Simulation summary

[PBEsol] rutile TiO2 (P42/mnm) (remark: doubtful): mean electron mass = 0.86 m_e; vs lab value: TiO2 (anatase, I41/amd): electron mass 1 m_e (single crystal)
[PBE] monoclinic SnGe3HfSiN8 (Pm), [100] axis strained uniaxially by +1.5%: mean electron mass = 0.27 m_e
[GFN1-xTB (tight binding)] rhombohedral GeC (R-3m), under 3 GPa pressure (remark: doubtful: it relaxed to a cell whose proportions differ from the given one's by over 8%): mean electron mass = 0.45 m_e
[WC] rhombohedral In3Sc4N7 (R-3m), R-3m ordered phase, 43% dissimilar pairs: mean electron mass = 0.69 m_e
[LDA] orthorhombic ordered PbS0.5Se0.5 (Amm2) (remark: doubtful): mean electron mass = 0.15 m_e
[LDA] low cristobalite (SiO2), under 5 GPa pressure: mean electron mass = 0.48 m_e; vs lab value: SiO2 (amorphous): electron mass 0.5 m_e (film, tunnelling effective mass, thermally grown thin oxide, Fowler-Nordheim tunnelling)
[PBE+D3(BJ)] rhombohedral MgSiN2 (R3m), at the lattice parameters of MgGeN2: mean electron mass = 0.22 m_e
[PBEsol] tetragonal ordered Sn0.5Si0.5O2 (I41md): mean electron mass = 0.28 m_e
[PBE] tetragonal Cd2K3Cl7 (I4/mmm): mean electron mass = 0.44 m_e
[PBE+D3] hexagonal GaS (P-6m2), at the lattice parameters of GaSe: mean electron mass = 0.18 m_e
[PBEsol] monoclinic Ga2Sc5N7 (C2/m): mean electron mass = 0.32 m_e
[optB88-vdW] orthorhombic Al5InP6 (Pmm2) (remark: doubtful): mean electron mass = 0.37 m_e
[PBEsol] Ga2Al2B3As7 (I-4m2), +1.2% uniaxial strain along [100]: mean electron mass = 0.30 m_e
[PBE] orthorhombic TaSb2PO10 (Amm2): mean electron mass = 0.49 m_e
[PBEsol] cubic NbTaCs2O6 (Fm-3m): mean electron mass = 0.39 m_e
[LDA] monoclinic PbHfSr2O6 (C2/m): mean electron mass = 0.38 m_e